DFT results

When CoCu<sub>2</sub>Ru<sub>2</sub> (Immm) is calculated with DFT-r2SCAN (remark: without LO-TO splitting), the top optical phonon is 235 cm-1.

We ran DFT-PBEsol on D019 Ir<sub>3</sub>Mo (+1.5% biaxial strain in the (0001) plane) (remark: without LO-TO splitting) and found that its top optical phonon is 225 cm-1.

When ZnRh<sub>2</sub>Ba<sub>2</sub> (R-3m) (-0.8% biaxial strain in the (0001) plane) is calculated with DFT-PBEsol (remark: doubtful: the cells may differ in a second way, such as a distortion that only some of them made, so their differences needn't come from the stated change; without LO-TO splitting), the top optical phonon is 216 cm-1.

We ran DFT-r2SCAN on InGa3As2Sb2 (Amm2) (at 8 GPa) (remark: without LO-TO splitting) and found that its top optical phonon is 271 cm-1.

We ran DFT-PBEsol on BeLiSb (P4/nmm) (remark: without LO-TO splitting) and found that its top optical phonon is 415 cm-1.

When Bi<sub>2</sub>AuGa (R3m) (at 1.5 GPa) is calculated with DFT-PBEsol (remark: without LO-TO splitting), the top optical phonon is 177 cm-1.

We ran DFT-PBEsol on CoNbTi<sub>4</sub> (P4/mmm) (+4.5% shear strain between [001] and [100]) (remark: without LO-TO splitting) and found that its top optical phonon is 302 cm-1.

When SrMoF6 (I4/m) (+1% uniaxial strain along [110]) is calculated with DFT-PBEsol (remark: without LO-TO splitting), the top optical phonon is 628 cm-1.

We ran DFT-PBEsol on Hg<sub>3</sub>CdTe<sub>4</sub> (R3m) (at 2 GPa) (remark: without LO-TO splitting) and found that its top optical phonon is 158 cm-1.

When V<sub>2</sub>TiC<sub>2</sub> (Immm) is calculated with DFT-PBEsol (remark: without LO-TO splitting), the top optical phonon is 709 cm-1.

When Li2CaPbBr6 (R3) is calculated with DFT-PBEsol (remark: without LO-TO splitting), the top optical phonon is 250 cm-1.

When AlTlCl<sub>2</sub>F<sub>4</sub> (C2/m) (on the lattice of TlGaCl2F4) is calculated with DFT-PBEsol (remark: without LO-TO splitting), the top optical phonon is 618 cm-1.